First-principles data

compound & symmetry & system & method & result \\
\hline
orthorhombic Sc$_2$TiN$_3$ & Immm, #71 & - & r²SCAN & shear elastic modulus 186 GPa; E-modulus 443 GPa \\
Ag3Al5Se9 & P21/c & - & r2SCAN+rVV10 & volume 24 Å³ per atom \\
Nb$_2$GaC MAX phase & - & spin-orbit: if heavy & r²SCAN & ρ(300 K) for 8 nm × 8 nm wire (r2SCAN, SOC-corrected where applicable) 29.2 micro-ohm cm \\
Li2Si2O5 & Pbcn & - & r²SCAN & net spin moment 0.0 μB/atom \\
orthorhombic Y$_3$InTe$_6$ & Cmc2$_1$, #36 & - & r2SCAN+rVV10 & calculated bandgap energy 1.0 eV \\
rhombohedral ZnIn$_3$As$_3$Te & R3m, #160 & start: r²SCAN, carriers: electrons & G₀W₀@r2SCAN & minimum eigenvalue of the G0W0 electron effective mass tensor 0.05 mₑ; G₀W₀ conduction-band effective mass in the heavy-mass direction 0.06 mₑ; assured electron density-of-states effective mass (G0W0) 0.05 mₑ; G₀W₀ conduction-band complexity factor 0.9; assured Fermi surface complexity factor for electrons from G0W0 0.9 \\
SnBi2Sb2 & P-3m1 & (01-13) surface & r²SCAN & WF 4.2 eV \\
K2CdSnTeSeS2 & Cm & - & r2SCANh & calculated minimum direct band gap 2.88 eV; crystal density 4.12 g cm⁻³ \\
tetragonal BaV$_4$O$_9$ & P4/n, #85 & - & r2SCAN+U & K$_0$ 51 GPa \\
hexagonal Mn$_3$Bi$_2$Sb & P6$_3$/mmc, #194 & (10$\bar{1}$0)-oriented surface & r²SCAN & WF 4.4 eV \\
tetragonal CsBa$_2$Pd$_2$Si$_{15}$ & I$\bar{4}$m2, #119 & - & r²SCAN & ΔH$_f$ -0.2 eV/atom \\
chalcopyrite BeSnP$_2$ & - & - & r2SCAN+rVV10 & crystal density 4.00 g cm⁻³; energy above the convex hull of competing phases 0 meV atom⁻¹; cohesive energy E$_c$ 3.91 eV/atom \\
Fe5Ga & Cmmm & - & r²SCAN & ΔH$_f$ -0.1 eV/atom \\
orthorhombic LiGdTi$_2$O$_6$ & Cmc2$_1$, #36 & - & HSE & calculated minimum direct band gap 4.42 eV; calculated E$_g$ (with SOC) 4.24 eV \\
tetragonal Sr$_4$Sb$_2$Te & I$\bar{4}$2d, #122 & - & r2SCAN+rVV10 & energy above the convex hull of competing phases -32 meV atom⁻¹ \\
BN & P63/mmc & temperature: 300, bands: hse06, carriers: holes, doping: 19 & AMSET (r2SCAN's bands fitted to HSE06's, with spin-orbit coupling) & inverse hole lifetime due to polar phonons in the impurity-free crystal at room temperature 1.4 per ps; Seebeck coefficient calculated with AMSET at room temperature and a hole concentration of 10¹⁹ cm⁻³ 547 μV/K \\